Calculated properties

DFT (r2SCAN) gives the 11 O atoms (those within 4 Å of the defect) at an O vacancy (charge 0; the missing O was bonded to 1 In and 2 Ga; nearest metals Ga at 1.4 Å, Ga at 1.7 Å, In at 2.3 Å, Ga at 3.5 Å and Zn at 3.6 Å) in amorphous 2:3:1 indium-gallium-zinc oxide (remark: not checked against measurements; a learned potential made the glass) a mean initial-state O 1s binding-energy shift (relative to the same atoms without the defect) of 0.01 eV.
hybrid DFT (HSE06) predicts that migration of the N interstitial in GaP (path: the lowest for long-range travel, charge -1) (remark: not checked against measurements) has a lowest principal value of the saddle's elastic dipole less the ground state's orientation average (positive if it expands the crystal) of -4.3 eV, a middle principal value of the saddle's elastic dipole less the ground state's orientation average (positive if it expands the crystal) of 2.8 eV and a highest principal value of the saddle's elastic dipole less the ground state's orientation average (positive if it expands the crystal) of 3.1 eV.
transition-state theory on HSE06-D3(BJ)//r²SCAN+rVV10 predicts that octylphosphonic acid adsorbed on a-SiO2 (4.1 OH/nm²) (2.90 nm² periodic slab model) (remark: not checked against measurements; one patch of a glass that a learned potential made; the slab has a lower form) has a Arrhenius activation energy of molecular desorption (250 °C) of 1.84 eV, a log10 of the rate constant of molecular desorption in s⁻¹ (150 °C) of -0.6, a log10 of the rate constant of molecular desorption in s⁻¹ (250 °C) of 3.6, a log10 of the rate constant of molecular desorption in s⁻¹ (350 °C) of 6.4 and a log10 of the rate constant of molecular desorption in s⁻¹ (450 °C) of 8.4.
LDA on r²SCAN+rVV10 geometries predicts that a short-circuited Nb(110)/wurtzite AlN(0001)/Nb(110) capacitor (8 cation layers thick, bcc Nb strained to match the film, abrupt interfaces, single domain) (remark: not checked against measurements) has an out-of-plane electric field in the film (negative if it opposes the polarization) of 2.5 MV/cm.
transition-state theory on optB88-vdW//r²SCAN+rVV10 predicts that the reaction O-H* + Hf(NEtMe)4 → O-Hf(NEtMe)3* + HNEtMe (Hf(NEtMe)4 = tetrakis(ethylmethylamido)hafnium) on wurtzite CoO(0001) with 5.7 bridging OH per nm² (a model of native cobalt oxide) (supercell area 1.40 nm², p_gas = 10 Pa) (remark: not checked against measurements; this method nearly closes the oxide's gap) has a Arrhenius activation energy of desorption of the gaseous product (250 °C) of 0.61 eV and a log10 of the rate constant of desorption of the gaseous product in s⁻¹ (250 °C) of 12.9.
hybrid DFT (HSE06) predicts that a gallium–oxygen divacancy in beta-Ga2O3 [#12] (charge 0, spin 1/2, on the Ga site with 4 O at a mean 1.84 Å and the O site with 3 Ga at a mean 1.91 Å, about Cs symmetry, nucleus: Ga with 6 O at 1.91 to 2.14 Å, 1.98 Å from the atom with the most spin, mean of 2 alike) (remark: the isotropic part lacks core polarization) has an isotropic ⁶⁹Ga hyperfine coupling a of -85.3 MHz and an axial ⁶⁹Ga hyperfine coupling b (A∥ = a + 2b) of -0.80 MHz.
transition-state theory on ωB97M-V//r²SCAN+rVV10 predicts that HfCl4 adsorbed on a full inhibitor layer of butylphosphonic acid (bound by BuPO3H2 + OH* → PC4H10O3* + H2O; 5.4 per nm²) on a-Al2O3 (7.2 OH/nm²) (supercell area 1.11 nm², p_gas = 10 Pa) (remark: not checked against measurements; one patch of a glass that a learned potential made; the reference layer relaxed to a lower form; the slab has a lower form; with estimated vibrations) has a log10 of the equilibrium fractional coverage by the intact molecule, ignoring reactions (250 °C) of -9.0.
harmonic transition-state theory on r²SCAN+rVV10//rev-vdW-DF2 gives the reaction SiOC(CH3)(CHC(CH3)(O))* → acac* + Si* on Rh(211) (acac: acetylacetonate) (remark: the same calculation in rev-vdW-DF2 missed its lab check on barriers; the slab's lower magnetic state isn't used) a log10 of the forward rate constant in s⁻¹ (200 °C) of 2.9, a log10 of the forward rate constant in s⁻¹ (300 °C) of 4.7, a log10 of the forward rate constant in s⁻¹ (400 °C) of 6.0 and a log10 of the backward rate constant in s⁻¹ (300 °C, per site at unit coverages) of 6.8.
LAK on r²SCAN geometries predicts that an O atom (bonded to 2 In and 1 Ga; 3.99 Å from the defect) at interstitial H (charge +1; as a hydroxyl; nearest metals In at 2.6 Å, In at 2.6 Å, In at 2.7 Å, In at 3.2 Å and In at 3.5 Å) in amorphous 4:1:1 indium-gallium-zinc oxide (remark: such values missed their lab check; a learned potential made the glass; the structure isn't a minimum in HSE06) has a quadrupole coupling C_Q of ¹⁷O of 4.69 MHz.
HSE06-D3(BJ)//r²SCAN+rVV10 predicts that the etch step (*Si)SiH(OH)2 + H(g) → *Si• + SiH2(OH)2(g) (H• breaking the last Si-Si back bond) on (111) surface of silicon with one H atop every top-layer Si atom (in-plane supercell area: 1.15 nm2) (remark: this method missed its lab check on barriers; no saddle was found; semilocal DFT tends to lower or remove radicals' barriers) has an overall barrier (largest rise from any state to a later one, desorption included) of 0.38 eV.
HSE06 on r²SCAN geometries gives an O atom (neighbours Ga at 1.82 Å (which has 4 O), In at 2.10 Å (5 O), In at 2.25 Å (6 O); 2.72 Å from the defect) at interstitial H (charge -1; as H on metal; nearest metals In at 1.8 Å, In at 1.9 Å, In at 2.6 Å, Zn at 3.2 Å and In at 3.6 Å) in a-InGaZnO4 model prepared by cooling at 270 K/ps (remark: such values missed their lab check; a learned potential made the glass; usually not the lowest form at this charge) a quadrupole coupling C_Q of ¹⁷O of 4.08 MHz and a field-gradient asymmetry η of 0.35.
rev-vdW-DF2 predicts that Co(tmeda) adsorbed on Co/Si-terminated CoSi(100) (tmeda: tetramethylethylenediamine) has a shortest bond from adsorbate Co to surface Si of 2.19 Å, a shortest bond from adsorbate Co to surface Co of 2.59 Å, a longest Co-N bond length within the adsorbate of 2.24 Å, a longest C-N bond length within the adsorbate of 1.49 Å and a C-C bond length within the adsorbate of 1.51 Å.